* triclinic (CH$_{4}$)$_{3}$(S$_{6}$) (P1), without spin polarization: r²SCAN+rVV10 density ρ 1.43 g cm⁻³, cohesive energy (E$_{coh}$) 3.48 eV per atom
* tetragonal Tm$_{2}$RuAl (P4/mmm): r2SCAN density ρ 9.44 g cm⁻³, energy above the convex hull of competing phases 45 meV/atom, density of states at the Fermi level 0.38 per eV per atom
* MgCo10Zn4Si5 (P4/mmm): r2SCAN density ρ 7.62 g cm⁻³, energy above the convex hull of competing phases 19 meV/atom, cohesive energy (E$_{coh}$) 4.17 eV per atom, density of states at the Fermi level 0.25 per eV per atom
* orthorhombic CaTa$_{8}$O$_{18}$F$_{6}$ (Pmmm): r2SCAN density ρ 6.70 g cm⁻³, energy above the convex hull of competing phases 54 meV/atom, cohesive energy (E$_{coh}$) 6.94 eV per atom
* orthorhombic CdZn$_{2}$BeTe$_{4}$ (Pmn2$_{1}$): r²SCAN+rVV10 density ρ 5.65 g cm⁻³, energy above the convex hull of competing phases 11 meV/atom, cohesive energy (E$_{coh}$) 2.81 eV per atom
* cubic strontium stannate (Pm$\bar{3}$m): r2SCAN density ρ 6.30 g cm⁻³, energy above the convex hull of competing phases 36 meV/atom, cohesive energy (E$_{coh}$) 5.13 eV per atom [lab value: SrSnO3 (perovskite, Pnma): density 6.434 g/cm³ (from unit-cell volume)]
* cubic HgSe (mercury selenide) (Pm$\bar{3}$n): r²SCAN+rVV10 density ρ 6.41 g cm⁻³, energy above the convex hull of competing phases 151 meV/atom, cohesive energy (E$_{coh}$) 1.82 eV per atom, density of states at the Fermi level 0.01 per eV per atom [lab value: HgSe (F-43m): cohesive energy 344 kJ/mol (heats of formation); HgSe (tiemannite, F-43m): density 8.266 g/cm³]
* orthorhombic Ca$_{3}$Ti$_{2}$O$_{7}$ (Cmc2$_{1}$): r2SCAN density ρ 3.81 g cm⁻³, energy above the convex hull of competing phases 11 meV/atom, cohesive energy (E$_{coh}$) 6.36 eV per atom [lab value: density 3.75 g/cm³ (annealed at 1200 C)]
* cubic CaPt$_{3}$O$_{4}$ (Pm$\bar{3}$n): r2SCAN density ρ 11.71 g cm⁻³, energy above the convex hull of competing phases 27 meV/atom, cohesive energy (E$_{coh}$) 5.05 eV per atom, density of states at the Fermi level 0.13 per eV per atom
* tetragonal Cr$_{5}$Si$_{3}$ (I4/mcm): r2SCAN density ρ 5.86 g cm⁻³, energy above the convex hull of competing phases 26 meV/atom, cohesive energy (E$_{coh}$) 4.12 eV per atom, density of states at the Fermi level 0.53 per eV per atom [lab value: density 5.9 g/cm³ (tetragonal, from X-rays)]
* CsGaSb₄Si₂Se₁₂ (No. 9): r²SCAN+rVV10 density ρ 4.79 g cm⁻³, energy above the convex hull of competing phases 24 meV/atom, cohesive energy (E$_{coh}$) 3.36 eV per atom
* cubic Ta$_{3}$RuSn$_{2}$C (Fd$\bar{3}$m): PBEsol density ρ 13.48 g cm⁻³, energy above the convex hull of competing phases 132 meV/atom, density of states at the Fermi level 0.31 per eV per atom
* Cs2WO(O2)F4 (Cmc21): r²SCAN+rVV10 density ρ 5.06 g cm⁻³, cohesive energy (E$_{coh}$) 4.79 eV per atom
* hexagonal Sc$_{2}$TlB$_{3}$ (P$\bar{6}$m2): r2SCAN density ρ 6.67 g cm⁻³, cohesive energy (E$_{coh}$) 5.46 eV per atom, density of states at the Fermi level 0.471 per eV per atom
* MnP-type rhodium germanide: r2SCAN density ρ 9.63 g cm⁻³, energy above the convex hull of competing phases -59 meV/atom, cohesive energy (E$_{coh}$) 5.21 eV per atom, density of states at the Fermi level 0.46 per eV per atom [lab value: density 9.7 g/cm³ (calculated from X-ray cell)]
* orthorhombic Pd$_{3}$Ge (Pnma): r2SCAN density ρ 10.73 g cm⁻³, energy above the convex hull of competing phases -8 meV/atom, cohesive energy (E$_{coh}$) 4.48 eV per atom, density of states at the Fermi level 0.19 per eV per atom
* Lu3RhZn2N (Fd-3m): PBEsol density ρ 11.17 g cm⁻³, energy above the convex hull of competing phases 81 meV/atom, density of states at the Fermi level 0.63 per eV per atom
* rhombohedral Nb$_{2}$O$_{3}$ (niobium(III) oxide) (R$\bar{3}$): r2SCAN density ρ 5.69 g cm⁻³, energy above the convex hull of competing phases -24 meV/atom, cohesive energy (E$_{coh}$) 6.86 eV per atom
* tetragonal Ba$_{4}$As$_{2}$Te (I$\bar{4}$2d): r²SCAN+rVV10 density ρ 5.35 g cm⁻³, energy above the convex hull of competing phases -43 meV/atom, cohesive energy (E$_{coh}$) 4.12 eV per atom
* monoclinic PdHf$_{24}$Ti$_{7}$O$_{64}$ (Cm): r2SCAN density ρ 9.08 g cm⁻³, energy above the convex hull of competing phases 40 meV/atom, cohesive energy (E$_{coh}$) 7.42 eV per atom
* orthorhombic TaW$_{3}$ (Cmcm): r2SCAN density ρ 18.64 g cm⁻³, energy above the convex hull of competing phases 8 meV/atom, cohesive energy (E$_{coh}$) 8.05 eV per atom, density of states at the Fermi level 0.33 per eV per atom
* orthorhombic InAlP$_{2}$ (Pmc2$_{1}$): r2SCAN density ρ 3.68 g cm⁻³, energy above the convex hull of competing phases 11 meV/atom, cohesive energy (E$_{coh}$) 3.74 eV per atom
* SrMg2N2 (P-3m1): SCAN density ρ 3.84 g cm⁻³
* rhombohedral Hf$_{21}$TlGe$_{2}$C$_{14}$Sb$_{12}$ (R$\bar{3}$): r2SCAN density ρ 9.26 g cm⁻³, energy above the convex hull of competing phases 33 meV/atom, cohesive energy (E$_{coh}$) 6.39 eV per atom, density of states at the Fermi level 0.14 per eV per atom
* tetragonal TiTaReAu (P4/nmm): r2SCAN density ρ 15.58 g cm⁻³, energy above the convex hull of competing phases 13 meV/atom, cohesive energy (E$_{coh}$) 6.38 eV per atom, density of states at the Fermi level 0.30 per eV per atom
* Cs12Bi3CuO11 (P1): r²SCAN+rVV10 density ρ 5.51 g cm⁻³, energy above the convex hull of competing phases 21 meV/atom, cohesive energy (E$_{coh}$) 3.37 eV per atom
* NiPtSi2 (Pmn21): r2SCAN density ρ 9.45 g cm⁻³, energy above the convex hull of competing phases 21 meV/atom, density of states at the Fermi level 0.26 per eV per atom
* monoclinic HfFeP$_{6}$ (C2/m): r2SCAN density ρ 5.07 g cm⁻³, energy above the convex hull of competing phases 303 meV/atom, cohesive energy (E$_{coh}$) 4.23 eV per atom, density of states at the Fermi level 0.28 per eV per atom
* triclinic Hf$_{2}$Ta$_{4}$Rh$_{7}$Sb$_{6}$As (P1): r2SCAN density ρ 10.66 g cm⁻³, energy above the convex hull of competing phases 13 meV/atom, cohesive energy (E$_{coh}$) 5.74 eV per atom
* Y7Ge6Se20 (P2/m): r²SCAN+rVV10 density ρ 4.83 g cm⁻³, energy above the convex hull of competing phases 64 meV/atom, cohesive energy (E$_{coh}$) 4.53 eV per atom, density of states at the Fermi level 0.38 per eV per atom
* orthorhombic Mo$_{2}$AlSi (Cmcm): r2SCAN density ρ 6.91 g cm⁻³, energy above the convex hull of competing phases 239 meV/atom, cohesive energy (E$_{coh}$) 5.03 eV per atom, density of states at the Fermi level 0.66 per eV per atom
* monoclinic Na$_{5}$Au$_{3}$Hf$_{4}$O$_{12}$ (C2/m): r2SCAN density ρ 8.30 g cm⁻³, energy above the convex hull of competing phases 39 meV/atom, cohesive energy (E$_{coh}$) 5.62 eV per atom